DFT results

With r²SCAN+rVV10, we obtain for Ba12FeS20Si3 (Pm) (600 K) a phonon frequency below which 50% of the heat is carried for a grain size of 100 nm of 32 cm^-1 and a phonon frequency below which 90% of the heat is carried for a grain size of 100 nm of 65 cm^-1.

With r²SCAN+U, we obtain for MnO8P2Sr (P-3) (300 K) a phonon frequency below which 50% of the heat is carried for a grain size of 100 nm of 141 cm^-1 and a phonon frequency below which 90% of the heat is carried for a grain size of 100 nm of 444 cm^-1.

With r²SCAN+U, we obtain for CoGeNiO4 (Imma) (600 K) a phonon frequency below which 50% of the heat is carried for a grain size of 100 nm of 113 cm^-1 and a phonon frequency below which 90% of the heat is carried for a grain size of 100 nm of 232 cm^-1.

Calculations on barytocalcite barium calcium carbonate (300 K) with DFT (r2SCAN) yield a phonon frequency below which 50% of the heat is carried for a grain size of 100 nm of 51 cm^-1 and a phonon frequency below which 90% of the heat is carried for a grain size of 100 nm of 226 cm^-1.

Calculations on As3GeInZn (Cm) (300 K) with r²SCAN+rVV10 yield a phonon frequency below which 50% of the heat is carried for a grain size of 100 nm of 59 cm^-1 and a phonon frequency below which 90% of the heat is carried for a grain size of 100 nm of 132 cm^-1.

With r²SCAN+rVV10, we obtain for ErKS2 (R-3m) (300 K) a phonon frequency below which 50% of the heat is carried for a grain size of 100 nm of 76 cm^-1 and a phonon frequency below which 90% of the heat is carried for a grain size of 100 nm of 139 cm^-1.

With DFT (r2SCAN), we obtain for As3Ge2PZn2 (C2) (600 K) a phonon frequency below which 50% of the heat is carried for a grain size of 100 nm of 64 cm^-1 and a phonon frequency below which 90% of the heat is carried for a grain size of 100 nm of 137 cm^-1.

Calculations on FO3V2 (Imma) (300 K) with r²SCAN+U yield a phonon frequency below which 50% of the heat is carried for a grain size of 100 nm of 143 cm^-1 and a phonon frequency below which 90% of the heat is carried for a grain size of 100 nm of 334 cm^-1.

Calculations on Zn2VO4 (C2/m) (at 300 K) with r²SCAN+U yield a phonon frequency below which 50% of the heat is carried for a grain size of 100 nm of 105 cm^-1 and a phonon frequency below which 90% of the heat is carried for a grain size of 100 nm of 345 cm^-1.

With DFT (r2SCAN), we obtain for O4PdZn2 (P4122) (300 K) a phonon frequency below which 50% of the heat is carried for a grain size of 100 nm of 73 cm^-1 and a phonon frequency below which 90% of the heat is carried for a grain size of 100 nm of 143 cm^-1.

Calculations on Gd4GeO8 (Pnma) (300 K) with DFT (r2SCAN) yield a phonon frequency below which 50% of the heat is carried for a grain size of 100 nm of 69 cm^-1 and a phonon frequency below which 90% of the heat is carried for a grain size of 100 nm of 197 cm^-1.

Calculations on C3Y4 (I-43d) (300 K) with DFT (r2SCAN) yield a phonon frequency below which 50% of the heat is carried for a grain size of 100 nm of 115 cm^-1 and a phonon frequency below which 90% of the heat is carried for a grain size of 100 nm of 219 cm^-1.

Calculations on thorium oxytelluride (P4/nmm) (600 K) with r²SCAN+rVV10 yield a phonon frequency below which 50% of the heat is carried for a grain size of 100 nm of 78 cm^-1 and a phonon frequency below which 90% of the heat is carried for a grain size of 100 nm of 300 cm^-1.

With DFT (r2SCAN), we obtain for triclinic samarium borate (300 K) a phonon frequency below which 50% of the heat is carried for a grain size of 100 nm of 68 cm^-1 and a phonon frequency below which 90% of the heat is carried for a grain size of 100 nm of 192 cm^-1.

With DFT (r2SCAN), we obtain for lithium barium phosphate (P31c) (300 K) a phonon frequency below which 50% of the heat is carried for a grain size of 100 nm of 66 cm^-1 and a phonon frequency below which 90% of the heat is carried for a grain size of 100 nm of 243 cm^-1.

Calculations on InMgS4Sc (Imma) (300 K) with DFT (r2SCAN) yield a phonon frequency below which 50% of the heat is carried for a grain size of 100 nm of 65 cm^-1 and a phonon frequency below which 90% of the heat is carried for a grain size of 100 nm of 169 cm^-1.

With r²SCAN+U, we obtain for Fe2O18Se6Sr3 (R-3c) (600 K) a phonon frequency below which 50% of the heat is carried for a grain size of 100 nm of 42 cm^-1 and a phonon frequency below which 90% of the heat is carried for a grain size of 100 nm of 100 cm^-1.

With DFT (r2SCAN), we obtain for hafnium(IV) nitride (C2/m) (600 K) a phonon frequency below which 50% of the heat is carried for a grain size of 100 nm of 106 cm^-1 and a phonon frequency below which 90% of the heat is carried for a grain size of 100 nm of 365 cm^-1.

With DFT (r2SCAN), we obtain for BiInO8Ta2 (P-1) (300 K) a phonon frequency below which 50% of the heat is carried for a grain size of 100 nm of 68 cm^-1 and a phonon frequency below which 90% of the heat is carried for a grain size of 100 nm of 337 cm^-1.

With DFT (r2SCAN), we obtain for B2Ba2CaO6 (C2/m) (300 K) a phonon frequency below which 50% of the heat is carried for a grain size of 100 nm of 64 cm^-1 and a phonon frequency below which 90% of the heat is carried for a grain size of 100 nm of 251 cm^-1.

With r²SCAN+rVV10, we obtain for ScSiTe3 (P-31m) (at 600 K) a phonon frequency below which 50% of the heat is carried for a grain size of 100 nm of 41 cm^-1 and a phonon frequency below which 90% of the heat is carried for a grain size of 100 nm of 78 cm^-1.

With r²SCAN+U, we obtain for CoO6SbZr (P42nm) (300 K) a phonon frequency below which 50% of the heat is carried for a grain size of 100 nm of 97 cm^-1 and a phonon frequency below which 90% of the heat is carried for a grain size of 100 nm of 269 cm^-1.

With r²SCAN+rVV10, we obtain for Ba2YInTe5 (Cmc21) (at 300 K) a phonon frequency below which 50% of the heat is carried for a grain size of 100 nm of 37 cm^-1 and a phonon frequency below which 90% of the heat is carried for a grain size of 100 nm of 87 cm^-1.

With DFT (r2SCAN), we obtain for MoO3 (P63/m) (at 600 K) a phonon frequency below which 50% of the heat is carried for a grain size of 100 nm of 87 cm^-1 and a phonon frequency below which 90% of the heat is carried for a grain size of 100 nm of 660 cm^-1.

Calculations on Au2F8Zn (P21/c) (300 K) with DFT (r2SCAN) yield a phonon frequency below which 50% of the heat is carried for a grain size of 100 nm of 38 cm^-1 and a phonon frequency below which 90% of the heat is carried for a grain size of 100 nm of 165 cm^-1.

Calculations on SrFe2OS2 (Pmmn) (at 300 K) with DFT (r2SCAN) yield a phonon frequency below which 50% of the heat is carried for a grain size of 100 nm of 66 cm^-1 and a phonon frequency below which 90% of the heat is carried for a grain size of 100 nm of 141 cm^-1.

With DFT (r2SCAN), we obtain for aluminum tantalate (P21/c) (300 K) a phonon frequency below which 50% of the heat is carried for a grain size of 100 nm of 102 cm^-1 and a phonon frequency below which 90% of the heat is carried for a grain size of 100 nm of 273 cm^-1.

Calculations on BrCuGaI3 (P1) (300 K) with r²SCAN+rVV10 yield a phonon frequency below which 50% of the heat is carried for a grain size of 100 nm of 27 cm^-1 and a phonon frequency below which 90% of the heat is carried for a grain size of 100 nm of 57 cm^-1.

Calculations on IrK2Nd2O7 (R-3c) (300 K) with DFT (r2SCAN) yield a phonon frequency below which 50% of the heat is carried for a grain size of 100 nm of 53 cm^-1 and a phonon frequency below which 90% of the heat is carried for a grain size of 100 nm of 150 cm^-1.

With r²SCAN+rVV10, we obtain for CsHoS2 (R-3m) (600 K) a phonon frequency below which 50% of the heat is carried for a grain size of 100 nm of 56 cm^-1 and a phonon frequency below which 90% of the heat is carried for a grain size of 100 nm of 114 cm^-1.

Calculations on OsSSb (P21/c) (300 K) with DFT (r2SCAN) yield a phonon frequency below which 50% of the heat is carried for a grain size of 100 nm of 98 cm^-1 and a phonon frequency below which 90% of the heat is carried for a grain size of 100 nm of 153 cm^-1.

With r²SCAN+rVV10, we obtain for 1T-zirconium disulfide (300 K) a phonon frequency below which 50% of the heat is carried for a grain size of 100 nm of 89 cm^-1 and a phonon frequency below which 90% of the heat is carried for a grain size of 100 nm of 169 cm^-1.